Simulation summary

Formula	Space group	Case	Method	Remark	Result	observed
InAl$_{3}$Ga$_{2}$As$_{6}$	P3m1	carbon dopant on an arsenic site (C$_{As}$) (site 2 of 6), 4.17% C-doped	GGA-PBE	doubtful: the moment doesn't fit the electron count, so bands are partly filled on this k-mesh	total magnetization of the cell 0.545 μ_B; max. atomic spin moment m$_{s}$ 0.107 μ_B	-
Sn$_{2}$SSe	Pmn2$_{1}$	aluminum dopant on a tin site (Al$_{Sn}$) (next to 3 Se), 12.5% Al-doped	LDA	doubtful	total magnetization of the cell 0.382 μ_B; max. atomic spin moment m$_{s}$ 0.206 μ_B	-
LuOF(0001) surface	R$\bar{3}$m	film thickness 6.2 Å	GGA-PBEsol	-	surface energy 1.13 J m⁻²	-
rock-salt SrO(001) surface	-	film thickness 10.3 Å	GGA-PBEsol	-	surface energy 0.57 J m⁻²	-
TiO$_{2}$-II(010) surface	Pbcn	film thickness 10.9 Å	SevenNet-0 (machine-learned potential)	-	surface energy 0.71 J m⁻²	TiO2 (rutile, P42/mnm): mean surface energy = 2.2 J/m² (anhydrous surface)
AgAl4	R-3m	-	GGA-PBEsol	-	cell length a 2.884 angstrom; cell parameter along the c axis 33.80 angstrom; density ρ 4.416 g/cc; mean nearest-neighbour (NN) spacing 2.796 angstrom; minimum distance between any two atoms 2.790 angstrom	-
AlIn2Ga5As8	Cm	-	LDA	doubtful: the gap is so narrow that the bands may be inverted	m$_{e}$* 0.02 mₑ	-
AlN	Fm-3m	(110) surface, 21.5 Å film	GGA-PBEsol	-	surface energy 3.39 J m⁻²	-
HfZrSi$_{2}$	P2$_{1}$/m	-	vdW-DF	-	computed band gap 0.00 eV	-
Ga$_{3}$As$_{2}$Sb(100) surface	Imm2	film thickness 8.3 Å	GGA-PBE	-	ionization potential (IP) 4.70 eV	-
ScZn$_{2}$(001) surface	I4$_{1}$/amd	film thickness 17.7 Å	GGA-PBE	-	workfunction 3.50 eV	-
Zr2SeTe3	P3m1	-	PBE+D3(BJ)	-	average DOS within approximately ±0.4 eV of the Fermi level 0.469 states/eV per atom	-
α-quartz GeO$_{2}$(0001) surface	-	film thickness 7.7 Å	HSE06@PBE	-	computed min. direct gap 4.370 eV	bulk GeO2 (hexagonal, quartz type, P3121): band gap = 6.6 eV
Ga$_{4}$Te$_{3}$S	P3m1	neutral sulfur monovacancy (V$_{S}$), 32-site supercell, all Δμ = 0 relative to the elemental phases	PBE+D3(BJ)	-	E$_{f}$ 3.38 eV	-
AlPSe4	C2	neutral Se-on-P antisite, 36-atom cell, from the pure elements	r²SCAN	doubtful: it includes the strain energy of another functional's geometry	E$_{f}$ 2.44 eV	-
CdZnSi2O6	R3	-	HSE06@PBE	-	computed maximum gap around the Fermi energy 4.807 eV; computed E$_{LUMO}$ − E$_{HOMO}$ 4.807 eV	-